Formula & System & Functional & Remark & Result \\
\hline
reactant complex of the gas-phase abstraction Pt(MeCp)(CH3)3 + CF3 → Pt(cyclo[C(CH2)CHCHCHCH])(CH3)3 + CHF3 & in the doublet electronic state & ωB97X-D3(BJ) & - & C-H distance (bond that the reaction breaks) 1.10 Å; C-H Mayer bond order (bond that the reaction breaks) 0.96; C-H distance (bond that the reaction forms) 3.98 Å; C-H Mayer bond order (bond that the reaction forms) 0.00 \\
product complex of the gas-phase abstraction Ru(cod)(CO)3 + NH2 → Ru(cyclo[CH2CH2CHCHCH2CHCHCH])(CO)3 + NH3 & doublet; cod: 1,5-cyclooctadiene & ωB97X-D3(BJ) & - & C-H distance (bond that the reaction breaks) 2.76 Å; C-H Mayer bond order (bond that the reaction breaks) 0.00; N-H distance (bond that the reaction forms) 1.02 Å; N-H Mayer bond order (bond that the reaction forms) 0.98 \\
transition state of the gas-phase abstraction Ni(EtCp)2 + CH3 → Ni(cyclo[C(CH2CH2)CHCHCHCH])(EtCp) + CH4 & doublet pathway & ωB97X-D3(BJ) & spin-contaminated & C-H distance (breaking bond) 1.32 Å; C-H Mayer bond order (breaking bond) 0.53; C-H distance (forming bond) 1.37 Å; C-H Mayer bond order (forming bond) 0.53 \\
the gas-phase abstraction Rh(cod)Cp + F → Rh(cyclo[CH2CH2CHCHCH2CHCHCH])Cp + HF & cod: 1,5-cyclooctadiene & ωB97X-D3(BJ) & - & C-H distance (reacting bond in the first reactant) 1.10 Å; C-H Mayer bond order (reacting bond in the first reactant) 0.93; Hirshfeld charge on the Rh in the first reactant 0.35 e; Hirshfeld charge on the C at the reaction site in the first reactant -0.08 e \\
gas-phase abstraction Pt(CH3)2(cod) + F → Pt(cyclo[CH2CH2CHCHCH2CHCHCH])(CH3)2 + HF & cod: 1,5-cyclooctadiene & ωB97X-D3(BJ) & - & C-H distance (reacting bond in the first reactant) 1.11 Å; C-H Mayer bond order (reacting bond in the first reactant) 0.94; Hirshfeld charge on the Pt in the first reactant 0.36 e; Hirshfeld charge on the C at the reaction site in the first reactant -0.07 e \\
gas-phase abstraction Nb((CH3)3CN)(N(CH3)2)3 + CH3 → Nb(CH3C(CH2)(CH3)N)(N(CH3)2)3 + CH4 & - & ωB97X-D3(BJ) & - & C-H distance (reacting bond in the first reactant) 1.10 Å; C-H Mayer bond order (reacting bond in the first reactant) 0.96; Hirshfeld charge on the Nb in the first reactant 0.78 e; Hirshfeld charge on the C at the reaction site in the first reactant -0.12 e \\
TS(Zn(CH$_3$)$_2$ + Cl → Zn(CH$_2$)(CH$_3$) + HCl, gas-phase abstraction) & doublet pathway & ωB97X-D3(BJ) & - & C-H distance (breaking bond) 1.37 Å; C-H Mayer bond order (breaking bond) 0.43; Cl-H distance (forming bond) 1.49 Å; Cl-H Mayer bond order (forming bond) 0.58 \\
product complex of the gas-phase abstraction Co(acac)2 + O → Co(CH3C(O)CHC(CH2)O)(acac) + OH & sextet; acac: acetylacetonate & ωB97X-D3(BJ) & - & C-H distance (bond that the reaction breaks) 5.71 Å; C-H Mayer bond order (bond that the reaction breaks) 0.00; O-H distance (bond that the reaction forms) 0.97 Å; O-H Mayer bond order (bond that the reaction forms) 0.96 \\